r2SCAN+rVV10 run on Mn monomer on Cu(110) (remark: this method missed its lab check on metal adatoms) finished: Ead, free-atom reference (negative for exothermic adsorption) = -3.096 eV